DFT results

1. RbAuSe [Cmcm]: r²SCAN+rVV10 mean refractive index change per unit pressure 53.50 10⁻³ per GPa, highest photoelastic stress coefficient 42.28 per TPa, maximum M$_{2}$ (longitudinal acoustic mode) 157.5 10⁻¹⁵ s³/kg, highest value of the Brillouin figure n⁷p²/(ρv) 1172.1 10⁻⁹ m² s/kg
2. Zn(NO3)2 [R3]: DD-r²SCANH with spin-orbit coupling calculated energy gap 7.69 eV